DFT results

According to RPBE//r²SCAN+rVV10, the etch step *MoCl4 + *Cl → MoCl5(g) (the Mo is an adatom, and takes Cl from the terrace) on Mo(110) with 0.9 Cl per nm² on its terrace (1.12 nm² cell) (remark: not checked against measurements; the open-shell product is less sure) has a ΔE_rxn (to separated products) of 5.31 eV.

According to r²SCAN+rVV10, the reaction Cl* + H* → HCl(g) (recombinative desorption) at two bonded surface atoms (Al-Cl and N-H) on otherwise clean AlN(10-10) surface (1.23 nm² cell) (remark: not checked against measurements) has a reaction energy with products at infinite separation of 3.51 eV.

According to optB88-vdW//r²SCAN+rVV10, the reaction [C2H3O2]* + Hf(OiPr)4 → OiPr* + [C2H3O2]Hf(OiPr)3 (Hf(OiPr)4 = tetraisopropoxohafnium) at a full inhibitor layer of acetic acid (bound by AcOH + OH* → C2H3O2* + H2O; 3.4 per nm²) on a-SiO2 (4.1 OH/nm²) (1.45 nm² cell) (remark: not checked against measurements; one patch of a glass that a learned potential made; the slab has a lower form) has a reaction energy before product desorption, relative to the separated reactants of -1.97 eV and an energy of the separated products relative to the separated reactants of -0.27 eV.

According to RPBE//rev-vdW-DF2, the decomposition CHC* → C2* + H* over Si-terminated IrSi(011), indexed with b < a < c (remark: not checked against measurements) has a Δ_rE for separately adsorbed species of 0.82 eV.

At the rev-vdW-DF2 level, the elementary step SiBrN(CH3)2* + * → SiN(CH3)2* + Br* on TaSi2(10-12) with Si termination (remark: not checked against measurements) shows a Δ_rE for separately adsorbed species of -0.17 eV.

According to r²SCAN+rVV10, the reaction Hf(NMe2)4 → Hf(NMe2)4* (between the inhibitors; Hf(NMe2)4 = tetrakis(dimethylamido)hafnium) at a full inhibitor layer of 1,2,4-triazole (bound by triazole → C2H3N3*; 3.8 per nm²), less one molecule per cell, on bare Ru(0001) (1.57 nm² cell) (remark: not checked against measurements; the inhibitors move aside, over an unknown barrier) has a reaction energy before product desorption, relative to the separated reactants of -2.06 eV.

At the rev-vdW-DF2 level, the reaction Co(iPr-amd)2* → Co(CH3CH(CH3)NC(CH2)NCH(CH3)CH3)(iPr-amd)* + H* on Si-terminated CoSi2(111) (iPr-amd: N,N'-diisopropylacetamidinate) (remark: this method puts whole depositions too far uphill) shows a Δ_rE for separately adsorbed species of -0.76 eV.

At the RPBE//rev-vdW-DF2 level, decomposition of adsorbed Ir(CH2CHCH2)(CO)2 to adsorbed Ir(CO)2 and adsorbed CH2CHCH2 on Al/Ir-terminated IrAl(110) (remark: this method puts whole depositions too far uphill) shows a Δ_rE for separately adsorbed species of -0.11 eV.

At the rev-vdW-DF2 level, the surface step SiH2OC(CH3)(CHC(CH3)(O))* → acac* + SiH2* on the Co/Si-terminated CoSi(100) surface (acac: acetylacetonate) (remark: not checked against measurements) shows a Δ_rE for separately adsorbed species of 0.63 eV.

At the RPBE//rev-vdW-DF2 level, the SiH3I* → SiH2I* + H* step on ruthenium/silicon-terminated CsCl-type RuSi(110) (remark: not checked against measurements; a pose with a barely broken bond is lower) shows a Δ_rE for separately adsorbed species of 0.02 eV.

At the RPBE//rev-vdW-DF2 level, the reaction dmbd* → CH3C(CH2)C(CH2)CH2* + H* on Al-terminated RuAl(100) (dmbd: 2,3-dimethylbutadiene) (remark: not checked against measurements) shows a Δ_rE for separately adsorbed species of 0.35 eV.

According to HSE06-D3(BJ)//r²SCAN+rVV10, the reaction O-H* + MoO2Cl2 → O-MoOCl2(OH)* at a full inhibitor layer of butylphosphonic acid (bound by BuPO3H2 + OH* → PC4H10O3* + H2O; 4.7 per nm²), less one molecule per cell, on a-Ta2O5 (4.7 OH/nm²) (1.27 nm² cell) (remark: not checked against measurements; a surface atom is drawn up, over an unknown barrier; one patch of a glass that a learned potential made; the reference layer relaxed to a lower form; the slab has a lower form) has a reaction energy before product desorption, relative to the separated reactants of -0.14 eV.

According to r²SCAN+rVV10//rev-vdW-DF2, the reaction ScHCl2* → ScCl2* + H* on Al/Sc-terminated Al3Sc(111) (remark: this method puts whole depositions too far uphill) has a Δ_rE for separately adsorbed species of -0.15 eV.

According to RPBE//rev-vdW-DF2, the decomposition of CH3NH2* to CH3* + NH2* on the Si-terminated (10-11) facet of hexagonal-phase MoSi2 (remark: not checked against measurements) has a Δ_rE for separately adsorbed species of -0.93 eV.

At the RPBE//r²SCAN+rVV10 level, the etch step *Hf + *OH + HF(g) + HF(g) → *Hf-F + HF(g) + H2O(g) (HF turning OH into H2O, with a second HF as the proton's relay) on hydroxylated monoclinic HfO2(-111), with 2.3 terminal OH, 2.3 bridging OH and 2.3 H2O per nm² (1.31 nm² cell) (remark: not checked against measurements) shows a net reaction energy including product desorption, relative to the separated reactants of -0.49 eV and a reaction energy from the separated reactants to the separated products, at the best site found of -0.57 eV.

At the optB88-vdW//rev-vdW-DF2 level, SiF3I(ads) → SiF2I(ads) + F(ads) on Si-terminated tetragonal WSi2(112) (remark: not checked against measurements) shows a Δ_rE for separately adsorbed species of -1.16 eV.